First-principles data

[r²SCAN on r²SCAN+rVV10 geometries] pristine Pt(111), surface Pt atom (bonded to H and 9 Pt, and to As of the adsorbate; 0.1 Å above the adsorbate-free surface's top heavy atom) beside reacted AsH3 (split into As (on Pt) and 3 × H (on Pt)), at a coverage of 0.94/nm² (remark: other products may be lower): Bader charge on Pt in the ground state = -0.11 e, QTAIM charge of Pt in the presence of the core hole, including the hole's charge = -0.02 e